First-principles data

Task: estimate the GGA-PBEsol result for ordered FrCs1.5Rb0.5H3 (Cm).
Answer: static permittivity 10.4

Task: estimate the DFT-LDA result for B3 magnesium selenide (-1.5% biaxial strain in the (001) plane).
Answer: static permittivity 7.1

Q: What does GGA-PBEsol give for ordered Cd0.5Mg0.5S0.25Se0.75 (Amm2)?
A: The static permittivity is 8.7.

Q: What does GGA-PBEsol give for ordered Mg0.75Cd0.25Te0.25S0.75 (R3m) (+1% uniaxial strain along [11-20], other dimensions held)?
A: The static permittivity is 8.0.

Task: estimate the GGA-PBEsol result for Al2SrTe4 (P4/nbm).
Answer: static permittivity 11.7

Task: estimate the GGA-PBEsol result for LiCNS (R3m).
Answer: static permittivity 4.1

Q: What does GGA-PBEsol give for ZnCu2I4 (P-42m)?
A: The static permittivity is 7.4.

Q: What does GGA-PBEsol give for MgTlBiCl6 (P312)?
A: The static permittivity is 10.5.

Task: estimate the r2SCAN+D3(BJ) result for TaSc2LiO6 (R3).
Answer: static permittivity 18.0

Q: What does GGA-PBEsol give for ordered InTa0.5Nb0.5O4 (P2) (+1.5% biaxial strain in the (010) plane)?
A: The static permittivity is 20.6.

Task: estimate the GGA-PBEsol result for HfK2TeO6 (Fm-3m) (+1.2% uniaxial strain along [001]).
Answer: static permittivity 18.4

Task: estimate the GGA-PBEsol result for yttrium niobate (YNbO4) (C2/m).
Answer: static permittivity 98.5